Calculated properties

CsMnFeCl6 (P312) / HSE06 hybrid DFT (remark: not the ground state) / largest spin moment on one atom 4.627 μB
CaMnO3 (Pm-3m) / r2SCAN meta-GGA (remark: not the ground state) / largest spin moment on one atom 2.506 μB / density of states within about 0.2 eV of the Fermi level 0.085 states/eV per atom / spin polarisation near the Fermi level -51.92 %; vs experiment: CaMnO3 (perovskite, Pnma): ordered moment = 2.7 μB (for Mn, 97% of Mn as Mn4+)
Ba2EuSb2 (P-3m1) / HSE06+SOC / largest spin moment on one atom 6.710 μB / largest orbital moment on one atom, in size 0.016 μB
Ag2CoI4 (P-42m), spins parallel / sX-LDA / largest spin moment on one atom 2.818 μB